Crystal & Symmetry & System & Theory & Remark & Result \\
\hline
β-silicon nitride & - & Fe$_{i}$, M$_{tot}$ = 4 μ_B at q = +2, M$_{tot}$ = 3 μ_B at q = +1 & DD-r2SCAN & such values missed their lab check & relaxation energy (charge +2, from the geometry of charge +1) 0.62 eV; Huang Rhys factor (charge +2, from the geometry of charge +1) 7.1; effective phonon energy (charge +2, along the +2/+1 configuration coordinate) 76 meV; relaxation energy (charge +1, from the geometry of charge +2) 0.61 eV; Huang Rhys factor (charge +1, from the geometry of charge +2) 7.1; effective phonon energy (charge +1, along the +2/+1 configuration coordinate) 74 meV \\
m-hafnia & - & P$_{O}$, O site with 3 Hf ligands, mean bond length 2.08 Å, net spin moment 1 μB when the charge is +6 and 0 μB when it is +5, metastable geometry at charge +5 & HISS & it has rearranged away from the named sites; one charge is never the lowest (negative U); an unsure charge correction; such values missed their lab check & relaxation energy (charge +6, from the geometry of charge +5) 2.39 eV; relaxation energy (charge +5, from the geometry of charge +6) 2.42 eV \\
silicon (Si) & - & Rh$_{Si}$, M$_{tot}$ = 0 μ_B at q = +1, M$_{tot}$ = 1 μ_B at q = 0 & HISS & such values missed their lab check & relaxation energy (charge +1, from the geometry of charge 0) 0.20 eV; Huang Rhys factor (charge +1, from the geometry of charge 0) 11; effective phonon energy (charge +1, along the +1/0 configuration coordinate) 17 meV; relaxation energy (charge 0, from the geometry of charge +1) 0.19 eV; Huang Rhys factor (charge 0, from the geometry of charge +1) 11; effective phonon energy (charge 0, along the +1/0 configuration coordinate) 17 meV \\
4H-SiC & P63mc & Mo on Si's site, on the quasi-cubic site of Si, net spin 2 μB at charge 0 and 3 μB at charge -1 & HISS & the spin is unsure; such values missed their lab check & relaxation energy (charge 0, from the geometry of charge -1) 0.35 eV; Huang Rhys factor (charge 0, from the geometry of charge -1) 4.3; effective phonon energy (charge 0, along the 0/-1 configuration coordinate) 72 meV; relaxation energy (charge -1, from the geometry of charge 0) 0.31 eV; Huang Rhys factor (charge -1, from the geometry of charge 0) 4.1; effective phonon energy (charge -1, along the 0/-1 configuration coordinate) 67 meV \\